Task: estimate the DFT-HSE06 result for a C atom (bonded to 1 O at 1.34 Å and 2 C at 1.48 to 1.50 Å; 0.5 Å from the defect's centre; 0.8 Å into the 4H-SiC from the interface) at a Si vacancy (charge +2; 0.7 Å into the 4H-SiC from the interface) in a stack of SiO2/4H-SiC(11-20) interface (remark: one small model of the interface; includes a wider rearrangement of the stack; atoms move off their sites).
Answer: IAO-derived net atomic charge q(C) in the ground state 0.42 e